With rMS-RPBEl, we obtain for ordered SrMg0.5Zn0.5 (110) (P4/mmm) (d_slab = 5.5 Å) a WF of 2.47 eV.
Calculations on half-Heusler HfRhAs with DFT-PBEsol yield a heat of formation of -0.96 eV/atom.